formula, symmetry, functional, remark, result
Pb₄Zn₂Se₃Te₃, Cm, DFT-LDA, -, formation energy from the elements -0.35 eV/atom
Mg₅Gd, P2/m, r2SCAN meta-GGA, doubtful: it relaxed to a cell whose proportions differ from the given one's by over 8%, average volume per atom 24.5 Å³/atom